When the gas-phase ion-pair formation e⁻ + HfF2(NMe2) → HfF(NMe2)⁺ + F⁻ + e⁻ is calculated with PBE0-D3(BJ)//ωB97X-D3(BJ) (remark: not checked against measurements), the thermochemical threshold at 0 K is 9.89 eV.

We ran CCSD(T)//ωB97X-D3(BJ) on the reaction CF₃CN(g) + e⁻ → CF₃⁻(g) + CN(g) (parent molecule: trifluoroacetonitrile) (remark: not checked against measurements) and found that its thermochemical threshold at 0 K is 3.05 eV.

We ran B2GP-PLYP-D3(BJ)//ωB97X-D3(BJ) on the gas-phase dissociative electron attachment e⁻ + Hacac → CH3CCHC(O)CH3 + OH⁻ (parent molecule: acetylacetone (enol)) (remark: not checked against measurements) and found that its thermochemical threshold at 0 K is 3.37 eV.

We ran PBE0-D3(BJ)//ωB97X-D3(BJ) on the gas-phase dissociative electron attachment e⁻ + SbH2(NEtMe) → SbH(NEtMe) + H⁻ (remark: not checked against measurements) and found that its thermochemical threshold at 0 K is 1.95 eV.

We ran PBE0-D3(BJ)//ωB97X-D3(BJ) on the gas-phase dissociative ionization e⁻ + ZrCl2(OMe) → ZrCl2 + OCH3⁺ (rearranged) + 2 e⁻ (remark: not checked against measurements) and found that its thermochemical threshold at 0 K is 12.44 eV.

When the appearance of Br⁺ from gaseous TiBr₃ under electron impact (co-products: TiBr₂ + 2 e⁻) is calculated with r2SCAN-D4//ωB97X-D3(BJ) (remark: not checked against measurements), the thermochemical threshold at 0 K is 15.82 eV.

We ran CCSD(T)//ωB97X-D3(BJ) on the electron-induced heterolytic cleavage SiI₄ → SiI₃⁺ + I⁻ in the gas phase (remark: not checked against measurements) and found that its thermochemical threshold at 0 K is 6.99 eV.

We ran B2GP-PLYP-D3(BJ)//ωB97X-D3(BJ) on the gas-phase ion-pair formation e⁻ + TeH(SiMe3) → Te(SiMe3)⁺ + H⁻ + e⁻ (remark: not checked against measurements) and found that its thermochemical threshold at 0 K is 10.02 eV.

We ran CCSD(T)//ωB97X-D3(BJ) on dissociative electron attachment to gas-phase SiF₂Br yielding Br⁻ and SiF₂ (remark: not checked against measurements) and found that its thermochemical threshold at 0 K is -1.41 eV.

We ran r2SCAN-D4//ωB97X-D3(BJ) on the gas-phase dissociative electron attachment e⁻ + SiMe(NCO) → SiMe + NCO⁻ (remark: not checked against measurements) and found that its thermochemical threshold at 0 K is 1.34 eV.

When the dissociative (e,2e) reaction of gas-phase LiBr yielding Li⁺ and atomic Br is calculated with ωB97M-V//ωB97X-D3(BJ) (remark: not checked against measurements), the thermochemical threshold at 0 K is 9.53 eV.

We ran PBE0-D3(BJ)//ωB97X-D3(BJ) on the gas-phase ion-pair formation e⁻ + Se(iPr)Cl → SeCl⁻ + iPr⁺ + e⁻ (remark: not checked against measurements) and found that its thermochemical threshold at 0 K is 7.51 eV.

When the electron-induced heterolytic cleavage OsO₄ → OsO₃⁺ + O⁻ in the gas phase is calculated with ωB97M-V//ωB97X-D3(BJ) (remark: not checked against measurements), the thermochemical threshold at 0 K is 13.96 eV.

We ran r2SCAN-D4//ωB97X-D3(BJ) on the gas-phase dissociative electron attachment e⁻ + TiF(NMe2) → TiF + NMe2⁻ (remark: not checked against measurements) and found that its thermochemical threshold at 0 K is 3.08 eV.

We ran B2GP-PLYP-D3(BJ)//ωB97X-D3(BJ) on the reaction Ni(CO)₂(N₂)(g) + e⁻ → Ni(CO)₂⁻(g) + N₂(g) (remark: not checked against measurements; the double hybrid and the other functionals disagree; spin-contaminated) and found that its thermochemical threshold at 0 K is 2.22 eV.

We ran PBE0-D3(BJ)//ωB97X-D3(BJ) on the gas-phase dissociative ionization e⁻ + SiEt(OMe)3 → SiEt(OMe)2⁺ + OCH3 + 2 e⁻ (remark: not checked against measurements) and found that its thermochemical threshold at 0 K is 10.85 eV.

When the gas-phase dissociative electron attachment e⁻ + CF3CH=CHF → CHFCHCF2 + F⁻ (parent molecule: (E)-1,3,3,3-tetrafluoropropene) is calculated with r2SCAN-D4//ωB97X-D3(BJ) (remark: not checked against measurements), the thermochemical threshold at 0 K is 1.44 eV.

When the gas-phase dissociative electron attachment e⁻ + GaMePh → GaPh⁻ + CH3 is calculated with B2GP-PLYP-D3(BJ)//ωB97X-D3(BJ) (remark: not checked against measurements), the thermochemical threshold at 0 K is 1.19 eV.

We ran CCSD(T)//ωB97X-D3(BJ) on the reaction AlH(NCO)(g) + e⁻ → AlH⁻(g) + NCO(g) (remark: not checked against measurements) and found that its thermochemical threshold at 0 K is 3.58 eV.

We ran r2SCAN-D4//ωB97X-D3(BJ) on the gas-phase dissociative ionization e⁻ + AlMe2(NHtBu) → AlMe(NHtBu) + CH3⁺ + 2 e⁻ (remark: not checked against measurements) and found that its thermochemical threshold at 0 K is 13.40 eV.

We ran PBE0-D3(BJ)//ωB97X-D3(BJ) on the gas-phase dissociative electron attachment e⁻ + SnMe3(OiPr) → SnMe2(OiPr)⁻ + CH3 (remark: not checked against measurements) and found that its thermochemical threshold at 0 K is 0.94 eV.

When the gas-phase dissociative ionization e⁻ + Ru(allyl)I(CO)3 → RuI(CO)3⁺ + allyl + 2 e⁻ is calculated with B2GP-PLYP-D3(BJ)//ωB97X-D3(BJ) (remark: not checked against measurements), the thermochemical threshold at 0 K is 10.66 eV.

When the gas-phase dissociative electron attachment e⁻ + CH2FCH2 → CH2F + CH2⁻ (parent molecule: 2-fluoroethyl radical) is calculated with B2GP-PLYP-D3(BJ)//ωB97X-D3(BJ) (remark: not checked against measurements), the thermochemical threshold at 0 K is 3.67 eV.

When the gas-phase dissociative electron attachment e⁻ + SnMe2(NH2)2 → SnMe2(NH2) + NH2⁻ is calculated with PBE0-D3(BJ)//ωB97X-D3(BJ) (remark: not checked against measurements), the thermochemical threshold at 0 K is 2.54 eV.

We ran CCSD(T)//ωB97X-D3(BJ) on dissociative electron ionisation of an isolated CoOF molecule into CoO⁺, atomic fluorine and 2 outgoing electrons (remark: not checked against measurements; some of this molecule's thresholds have a large triples correction) and found that its thermochemical threshold at 0 K is 13.75 eV.

When the dissociative (e,2e) ionization of gas-phase Bi(OH) to Bi⁺ and neutral OH is calculated with ωB97M-V//ωB97X-D3(BJ) (remark: not checked against measurements; an atom's spin-orbit lowering may be too small), the thermochemical threshold at 0 K is 9.98 eV.

We ran r2SCAN-D4//ωB97X-D3(BJ) on the reaction Mo(CO)₅(PH₃)(g) + e⁻ → Mo(CO)₅⁻(g) + PH₃(g) (remark: not checked against measurements) and found that its thermochemical threshold at 0 K is -0.75 eV.

When the gas-phase dissociative ionization e⁻ + P(iPr)Cl2 → PCl2 + iPr⁺ + 2 e⁻ is calculated with ωB97M-V//ωB97X-D3(BJ) (remark: not checked against measurements), the thermochemical threshold at 0 K is 10.08 eV.

We ran B2GP-PLYP-D3(BJ)//ωB97X-D3(BJ) on the gas-phase ion-pair formation e⁻ + Zn(OH)(iPr-amd) → Zn(iPr-amd)⁺ + OH⁻ + e⁻ (iPr-amd: N,N'-diisopropylacetamidinato) (remark: not checked against measurements) and found that its thermochemical threshold at 0 K is 8.86 eV.

We ran r2SCAN-D4//ωB97X-D3(BJ) on the gas-phase dissociative electron attachment e⁻ + GeCl4(NMe3) → GeCl3(NMe3)⁻ (as loosely held pieces) + Cl (remark: not checked against measurements) and found that its thermochemical threshold at 0 K is 0.01 eV.

When the gas-phase dissociative electron attachment e⁻ + PH2(NEt2) → PH2 + NEt2⁻ is calculated with ωB97M-V//ωB97X-D3(BJ) (remark: not checked against measurements), the thermochemical threshold at 0 K is 2.11 eV.

We ran B2GP-PLYP-D3(BJ)//ωB97X-D3(BJ) on dissociative electron attachment to gas-phase SnClI yielding I⁻ and SnCl (remark: not checked against measurements) and found that its thermochemical threshold at 0 K is -0.14 eV.